* Hg2Tl4SeS (P2/m): DFT (r2SCAN) energy of formation -0.30 eV per atom
* TiPt2S3Se3 (P3m1): DFT (r2SCAN) (remark: doubtful: it includes the strain energy of another functional's geometry) energy of formation -0.73 eV per atom
* Nb2MoGa2 (P4/mbm): DFT-PBEsol energy of formation -0.29 eV per atom
* NbTe3 (P2_1/m): MACE-MPA-0 (machine-learned potential) (remark: doubtful: it includes the strain energy of another functional's geometry) energy of formation -0.34 eV per atom
* Sc4SnAsTe2 (P2/m): MACE-MPA-0 (machine-learned potential) energy of formation -1.09 eV per atom
* Cu2ZnCl4 (I-42m): r2SCAN+rVV10 (remark: doubtful: it includes the strain energy of another functional's geometry) energy of formation -0.92 eV per atom
* LuWO4 (C2/c): vdW-DF (remark: doubtful: it includes the strain energy of another functional's geometry) energy of formation -2.85 eV per atom
* C6N4 (Pm-3m): DFT (LDA) (remark: doubtful: it includes the strain energy of another functional's geometry) energy of formation 0.06 eV per atom
* TiMo3Se2Te6 (P3m1): r2SCAN+rVV10 energy of formation -0.51 eV per atom
* YCuS2 (P3m1): SevenNet-l3i5 (machine-learned potential) energy of formation -1.38 eV per atom
* In2ZnSnSe4 (I-42m): hybrid DFT (HSE06) energy of formation -0.46 eV per atom
* MnB (I4_1/amd): PET-OMat-S (machine-learned potential) energy of formation -0.52 eV per atom [measured: MnB (orthorhombic, Pnma): formation enthalpy -75.3 kJ/mol (298.15 K)]